Computed values

Compound  Symmetry  Functional  Result
LiPuF6  R-3  r2SCAN  magnetisation 0.32 T
C6H12Cl2CuN4O4  P21/c  r²SCAN+rVV10  field gradient Vzz (Cu) -16.5 ×10²¹ V/m²; field gradient's asymmetry (Cu) 0.17; quadrupole coupling size (Cu) 87.7 MHz; highest NQR line (Cu) 44.0 MHz; field gradient Vzz (Cl) -1.89 ×10²¹ V/m²; field gradient's asymmetry (Cl) 0.52
KAgThCl6  P-31c  r²SCAN+rVV10  mean Bader basin volume (K) 21.4 Å³; mean Bader basin volume (Ag) 19.4 Å³; mean Bader basin volume (Th) 20.1 Å³; mean Bader basin volume (Cl) 35.2 Å³
CoPd3Pt4  I4/mmm  r2SCAN  colour CIELAB (L*) 88; colour CIELAB (a*) 0.00; colour CIELAB (b*) 3; colour CIELAB (C*) 3
RbKH2Cl4  I422  r2SCAN  nearest neighbours (H–Cl) 1.56 Å; nearest neighbours (K–Cl) 3.34 Å; nearest neighbours (Rb–Cl) 3.34 Å
antiperovskite Mn3PtN  -  r2SCAN  shear modulus 86.4 GPa; Young's modulus 215 GPa; Poisson ratio 0.24; density 9.77 g/cm³; hydrostatic bulk modulus 140 GPa; universal anisotropy index 0.01
ZrRh5Zn2  I4/mmm  r2SCAN  states at the Fermi level 0.48 per eV per atom
Ag8Zn2Sn  C2/m  r2SCAN  mean Bader charge (Ag) -0.10 e; mean Bader charge (Zn) 0.29 e; mean Bader charge (Sn) 0.23 e
C16H10ClN3O2Zn  P21/m  r²SCAN+rVV10 shifted to the HSE06 gap  onset of direct absorption at 1 per μm 3.51 eV; calculated onset above band gap 0.15 eV; onset of direct absorption at 10 per μm 3.59 eV; direct absorption at 589 nm 0.00 per μm; efficiency of an ideal solar cell 0.5 μm thick by direct absorption 1.2 %
Ti3Ni12Ga  P-6m2  r2SCAN  electrons per atom (filled shells, Ga 4p) 2.7; band centre from the Fermi level (filled shells, Ga 4p) -4.29 eV
In9Ga2Sn  P4/mmm  r2SCAN  absorption of a small sphere in water (400 to 700 nm) 3.6 μm²/μm³; absorption of a small sphere in water (700 to 1350 nm) 1.1 μm²/μm³
Mg2PtCu  Fm-3m  r2SCAN  elastic constant (C11) 120 GPa; elastic constant (C12) 96.9 GPa; elastic constant (C44) 75.8 GPa
BiTiSe2  C2/c  HSE06  calculated band gap 0.0 eV
Cr3Ir5  I4/mmm  r2SCAN  calculated band gap 0.0 eV
Ti2V2C3  C2/m  r2SCAN  elastic constant (C46) 3.2 GPa
La3Ag4Si2  C2/m  r2SCAN  electrons per atom (filled shells, La 5d) 2.1; band centre from the Fermi level (filled shells, La 5d) -2.36 eV; electrons per atom (filled shells, La 4f) 0.2; band centre from the Fermi level (filled shells, La 4f) -1.71 eV; electrons per atom (filled shells, Ag 4d) 9.7; band centre from the Fermi level (filled shells, Ag 4d) -5.27 eV